Calculated properties

| Formula | Case | Theory | Remark | Result |
|---|---|---|---|---|
| monoclinic Ga2O3 | complex of a zirconium dopant on a gallium site and an oxygen-site vacancy, Ga site: 6-fold O coordination, mean distance 2.00 Å, O site: 3-fold Ga coordination, mean distance 1.87 Å, net moment 0 μB (q = +1) and 1 μB (q = 0) | HISS | the pair isn't bound at some charges; from an extrapolated curve; such values missed their lab check | reorganisation energy λ for q = 0, starting at the q = +1 equilibrium geometry 1.46 eV; Huang–Rhys factor for lattice relaxation after the charge-state change +1 → 0, evaluated in charge state 0 48 |
| low quartz (SiO2) | complex of a hafnium dopant on a silicon site and the lithium interstitial, charge 0, spin 1/2, about C2 symmetry, nucleus: O with 1 Si at 1.60 Å and 1 Hf at 1.94 Å, 1.94 Å from the atom with the most spin, mean of 2 alike | r2SCAN on HSE06 geometries | this charge is never the stable one | ¹⁷O quadrupole coupling constant -2.46 MHz; N↑ − N↓ in the atom's Voronoi cell 0.041 electrons |
| reaction Al(CH3)2Cl* → Al(CH3)Cl* + CH3* on Al-terminated RuAl(100) precovered with 2.5 acac per nm² | 1.61 nm² cell, acac: acetylacetonate | harmonic transition-state theory on optB88-vdW//rev-vdW-DF2 | the same calculation in rev-vdW-DF2 missed its lab check on clean surfaces' barriers; the saddle has no imaginary mode on a rigid slab; may be too fast, as any rise to the separated fragments isn't counted | lg(k_fwd/s⁻¹) at 200 °C -0.1; lg(k_fwd/s⁻¹) at 300 °C 1.9; lg(k_fwd/s⁻¹) at 400 °C 3.4 |
| model structure 3 for the SiO2-on-Si(001) system | O atom (bonded to 2 Si at 1.61 to 1.62 Å with an angle of 155°; 4.2 Å from the defect's centre; 0.3 Å into the amorphous SiO2 from the interface) at a Si vacancy with added 4 H (charge 0; 3.4 Å into the Si from the interface) in a stack | r2SCAN ΔSCF on HSE06 geometries | atoms' shifts narrowly missed their lab check; one small model of the interface | O 1s core-level shift relative to the same atom in the defect-free structure 0.03 eV |
| amorphous In-Zn oxide (In:Zn = 1:2) | O atom (bonded to 2 In and 2 Zn; 3.00 Å from the defect) at an O vacancy (charge +2; the missing O was bonded to 1 In and 3 Zn; nearest metals Zn at 2.1 Å, Zn at 2.3 Å, In at 2.6 Å, Zn at 2.9 Å and Zn at 2.9 Å) | r2SCAN | such values missed their lab check; a learned potential made the glass; the sign means little, as η is near 1 | ¹⁷O NMR quadrupolar coupling parameter C_Q 2.60 MHz; quadrupole asymmetry parameter η 0.95 |
| bare monoclinic HfO2(-111) | band of the rock of CH3 bonded to Si (the highest in wavenumber of 3 such; 3 modes per cell) at the reacting site after the step SiMe3Cl → SiMe3* + Cl*, 1.3 nm² cell | PBEsol | not checked against measurements; the product may have lower forms | per-cell infrared absorption intensity for light polarized normal to the surface 13 km/mol |
| a-In–Ga–Zn–O with cation ratio In:Ga:Zn = 2:3:1 | metal atom (of those within 4 Å) whose 1s level changes most at interstitial H (charge +1) | HSE06 on r2SCAN geometries | such values missed their lab check, which had only other elements; a learned potential made the glass; some sites aren't minima in HSE06; some sites include a lasting rearrangement of the glass | ¹¹⁵In C_Q magnitude (mean of 12 In sites) 231 MHz; minimum magnitude of the ¹¹⁵In quadrupolar coupling constant C_Q over 12 In sites 89 MHz; upper end of the range of ¹¹⁵In C_Q magnitudes at 12 indium sites 524 MHz; 1σ width of the distribution of indium-115 quadrupolar coupling (C_Q) magnitudes over 12 In sites 122 MHz; mean magnitude of the ¹¹⁵In quadrupolar coupling constant C_Q over the 3 sites coordinated by 5 O 381 MHz; mean magnitude of the ¹¹⁵In quadrupolar coupling constant C_Q over the 8 sites coordinated by 6 O 174 MHz |
| wet-etch reaction in which liquid water breaks the Si-Si bond of silicon modeled as a SiH2(SiH3)-SiH3 cluster | neat H₂O, direct path not via an adduct, 2 added explicit H₂O | ωB97M-V/SMD//B3LYP-D4 | this method missed its lab check | ΔG‡ component at 25 °C from the electronic energy in vacuum 163.5 kJ mol⁻¹; continuum solvation contribution to the Gibbs energy of activation at 25 °C -60.6 kJ mol⁻¹; ZPE correction to the activation free energy at 25 °C 4.0 kJ mol⁻¹; thermal contribution to the activation enthalpy (excluding zero-point energy) at 25 °C -4.2 kJ mol⁻¹; activation entropy term −TΔS‡ at 25 °C 48.7 kJ mol⁻¹ |
| Ga diffusing along the Σ11 (113)[1-10] STGB of fcc Ir | - | PBEsol | the same calculation in r2SCAN missed its lab check | Ga_Ir–V_Ir pair migration barrier along [1-10] 1.49 eV; Ga_Ir–V_Ir pair migration barrier along [33-2] 2.67 eV |
| gas-phase dissociative electron attachment e⁻ + Se(NH2)(NHtBu) → Se(NH2)⁻ + NHtBu | - | r2SCAN-D4//ωB97X-D3(BJ) | not checked against measurements | thermodynamic threshold energy at 0 K 0.71 eV |
| low-density non-crystalline InGaZnO4 (mass density 5.53 g/cm³) | O atom (bonded to 1 In, 1 Ga and 1 Zn; 3.04 Å from the defect) at an O vacancy holding one H (charge -1; as H on metal; the missing O was bonded to 1 Ga and 2 Zn; nearest metals Zn at 1.2 Å, Zn at 1.8 Å, Ga at 1.9 Å, Zn at 3.3 Å and Ga at 3.8 Å) | r2SCAN | such values missed their lab check; a learned potential made the glass; it may ionize in a larger cell; metals trap two of the electrons, and in HSE06 such forms are almost never as stable as charge +1 | ¹⁷O NMR quadrupolar coupling parameter C_Q 4.67 MHz; quadrupole asymmetry parameter η 0.20 |
| sapphire (Al2O3) | complex of a fluorine dopant on an oxygen site and a hafnium dopant on an aluminum site, lowest-energy structure taken separately for each charge | DD-r2SCAN | the supercell may bias an open shell's anisotropy; not checked against measurements | change in formation energy per unit tensile biaxial strain in the (001) plane for charge state +1 with the Fermi level at the valence band maximum -218 meV/%; minimum ∂E_form/∂ε over orientations, uniaxial tension along [100] with lateral relaxation, charge state +1, Fermi level at Ev -133 meV/%; strain coefficient of the formation energy (tension positive) for uniaxial loading along [100] with free lateral relaxation, most positive over orientations, charge +1, Fermi level at EV -35 meV/% |